Computed values

* monoclinic hafnium dioxide, nearest-neighbor N_i–Sn_Hf pair, charge 0, spin 1/2, about C1 symmetry, nucleus: N with 1 O at 1.32 Å, 1 Sn at 2.09 Å and 2 Hf at 2.25 to 2.41 Å, part of the defect and with the most spin: r2SCAN on HSE06 geometries (remark: the sign means little, as η is near 1) e²Qq/h (¹⁴N) 4.05 MHz
* reaction Ru(C2H5)Cp(CO)2* → RuCp(CO)2* + C2H5* on Ru(0001) precovered with 7.5 CO per nm², A = 1.59 nm²: rev-vdW-DF2 length of the breaking Ru-C bond in the transition state 2.63 angstrom, magnitude of the TS imaginary frequency with the slab atoms held fixed 307 cm^-1, net QTAIM charge on the adsorbate in the transition state -0.48 e, ΔZPE‡ (forward) -0.07 eV
* bare MgO(100), ordered monolayer of the alcohol C8H18O (R-OH → RO* + H*, R = octyl, H* on a surface anion), 4.55 molecules per nm², 2 per cell: r2SCAN+rVV10 on rev-vdW-DF2 geometries (remark: this kind of calculation missed its lab check; such changes were mostly too negative; protons moved, so the layer isn't quite the equation's product) work function shift relative to the uncoated surface, from the vacuum potential step in the absence of band bending 0.10 eV
* W-doped MgZnO2 (Pmc2₁), 12.5% W_Mg, 2.6×10²¹ cm⁻³, periodically doped ordered alloy, neutral impurities, r2SCAN cell parameters from before doping, excluding SOC: TASK on r2SCAN geometries (remark: not checked against measurements; the host is distorted throughout the cell) computed mean energy of the lowest majority-channel dopant-induced gap band relative to the valence-band maximum 1.88 eV, computed E_min(IB, majority spin) − E_VBM for the lowest in-gap impurity band 1.62 eV, computed upper edge of the lowest majority-spin in-gap impurity band above the VBM 2.00 eV, electron occupancy of the lowest spin-up (majority) impurity band in the gap 100 %, localization on W of the lowest majority-spin impurity band in the gap 26 %, share on W's neighbours of the lowest majority-spin impurity band in the gap 19 %
* exchange reaction Ga(CH3)3(g) + GeH4(g) → GaH(CH3)2(g) + GeH3CH3(g): transition-state theory with Eckart tunneling on PW6B95-D3(BJ)//ωB97X-D3(BJ) (remark: not checked against measurements) log10 of the high-pressure-limit rate constant (cm³ molecule⁻¹ s⁻¹) at 100 °C -32.5, log10 of the high-pressure-limit rate constant (cm³ molecule⁻¹ s⁻¹) at 200 °C -28.5, log10 of the high-pressure-limit rate constant (cm³ molecule⁻¹ s⁻¹) at 300 °C -25.8, log10 of the high-pressure-limit rate constant (cm³ molecule⁻¹ s⁻¹) at 400 °C -24.0
* monoclinic gallia, nearest-neighbor V_Ga–In_Ga pair, charge -1, spin 1, on the Ga site with 4 O at a mean 1.84 Å and the Ga site with 6 O at a mean 2.00 Å, about Cs symmetry, nucleus: O with 2 Ga at 1.97 to 1.98 Å, 7.45 Å from the atom with the most spin: HSE06 hybrid DFT a_iso(¹⁷O) -24.0 MHz, ¹⁷O anisotropic HFCC A_aniso (A∥ = A_iso + 2A_aniso) -67.6 MHz, eQV_zz/h at the ¹⁷O nucleus -14.6 MHz, ηQ 0.31, net spin within the atom's Voronoi cell 0.928 electrons, s-orbital spin population in the atom's PAW sphere 0.013 electrons
* diamond-cubic Ge (Fd-3m), vacancy of Ge next to interstitial F, at the measured lattice, charge +1, Cs symmetry, atom: the defect's F, with 1 Ge as neighbours: r2SCAN meta-GGA (remark: a nearby empty level may soften the modes too much; the cell may be too small; may depend on the cell's size and k-points) largest principal self-force constant with all other atoms frozen 13.2 eV/Å², intermediate principal value of the onsite force-constant tensor Φii (all other atoms clamped) 1.13 eV/Å², on-site force constant along the softest direction (all other atoms fixed) 0.86 eV/Å²
* α-cristobalite SiO2(101) with 4.9 Si-H per nm² and adsorbed CH4, undissociated, 0.61 molecules/nm²: r2SCAN+rVV10 (remark: not checked against measurements) E_ads (negative for stable adsorption) -0.14 eV
* Cr-substituted GaN in the rocksalt structure (Cr cation-site fraction 8.33%), cell and ions relaxed to zero stress, single Ga44Cr4N48 SQS cell: DFT-LDA (remark: the same calculation in HSE06 missed its lab check; an electronic state is unsure) computed E_gap (counting any defect levels) 0.00 eV
* bare Mo(110), O atom (bonded to C and Si, and to Mo of the surface; one of 2 alike) of intact adsorbed SiPh(OMe)3, coverage 0.65 per nm²: PBEsol ΔSCF on r2SCAN+rVV10 geometries (remark: its lab check passed, but had no case like this) binding energy of the O 1s photoemission line (zero at the Fermi level, calibrated using one measured line) 533.34 eV
* nickel (Ni) (Fm-3m), freestanding 0.87-nm-diameter nanowire oriented along the [110] direction, 14 atoms/cell: RPBE on rescaled PBEsol geometries highest atom-resolved magnetic moment 0.75 μB, min. on-site moment μ_min (negative if antiparallel to μ_max) 0.71 μB, summed site magnetic moments Σm_i per 14-atom cell 10.22 μB
* missing O atom near the interface of amorphous La2O3 with amorphous SiO2, 4.1 Å deep in the a-La2O3 layer measured from interface 1, bonded to 4 La: TASK (remark: one site in one model; not converged with the cell's size; the same calculation in HSE06 missed its lab check) (+1/0) charge transition level above the a-La2O3 VBM 3.78 eV
* amorphous Ga-Zn oxide (Ga:Zn = 1:2), Ga atom (bonded to 4 O; 3.57 Å from the defect) at interstitial H (charge -1; as H on metal; nearest metals Zn at 1.6 Å, Zn at 1.6 Å, Ga at 3.0 Å, Zn at 3.5 Å and Zn at 3.6 Å): HSE06 on r2SCAN geometries (remark: such values missed their lab check; a learned potential made the glass; usually not the lowest form at this charge; includes a lasting rearrangement of the glass) C_Q(⁷¹Ga) -16.0 MHz
* amorphous In-Ga mixed oxide with a molar In-to-Ga ratio of 3:1, In atom (bonded to 5 O and 1 H; to 6 O without the defect; 2.07 Å from the defect) at an O vacancy holding one H (charge +1; as H on metal; the missing O was bonded to 4 In; nearest metals In at 2.0 Å, In at 2.2 Å, In at 2.4 Å, In at 2.6 Å and In at 3.3 Å): LAK on r2SCAN geometries (remark: such values missed their lab check, which had only other elements; a learned potential made the glass) ¹¹⁵In NMR quadrupolar coupling parameter C_Q 175 MHz
* amorphous In-Zn mixed oxide with a molar In-to-Zn ratio of 1:3, Zn atom (bonded to 3 O; to 4 O without the defect; 2.85 Å from the defect) at an O vacancy holding one H (charge +1; as H on metal; the missing O was bonded to 1 In and 3 Zn; nearest metals Zn at 2.0 Å, Zn at 2.1 Å, In at 2.4 Å, Zn at 2.8 Å and Zn at 3.4 Å): HSE06 on r2SCAN geometries (remark: such values missed their lab check; a learned potential made the glass) ⁶⁷Zn quadrupole coupling constant (C_Q) 53.4 MHz
* dangling bond of Ge3≡Ge• type near the Ge(001)/GeO2 interface, 1.5 Å into the Ge from interface 2, total charge 0, reaction: Ge-H + H2O → Ge-OH + H2: HSE06 hybrid DFT (remark: one path at one site in one model; the products have a lower arrangement; not checked against measurements) energy of the final state with respect to the neutral passivated site alone and a free H2O molecule 0.47 eV